InSe [F-43m, No. 216] / PET-MAD-S 1.6 (machine-learned potential) (remark: doubtful: it includes the strain energy of another functional's geometry) / energy relative to the R3m structure: 372.2 meV/atom
MgTe [F-43m] / PET-MAD-S 1.6+D3(BJ) (machine-learned potential) / energy relative to the R3m structure: -0.20 meV/atom
CuAu-ordered Ga0.5Al0.5N / LDA / energy relative to the R3m structure: -5.89 meV/atom
ScInS2 [P63/mmc] / MS2 (remark: doubtful: it includes the strain energy of another functional's geometry) / energy relative to the R3m structure: -12.76 meV/atom
GeC [P42/mnm] / r²SCAN / energy relative to the R3m structure: 102.7 meV/atom
CuAu-ordered Ga0.5Al0.5As [P-4m2, No. 115] / PBEsol / energy relative to the R3m structure: 1.54 meV/atom
BS [P-3m1, No. 164] / RPA@r2SCAN / energy relative to the R3m structure: -0.41 meV/atom
ordered Cd0.5Zn0.5Te [P-4m2, No. 115] / r²SCAN / energy relative to the R3m structure: -8.80 meV/atom